Calculated properties

## cubic HoB6 (holmium hexaboride) (Pm-3m, No. 221), (110) slab, half a plane of HoB2 termination above 2 B
r2SCAN results
perpendicular relaxation of the outermost holmium atoms away from the slab's central plane: -0.43 Å
perpendicular relaxation of the outermost boron atoms away from the slab's central plane: -0.03 Å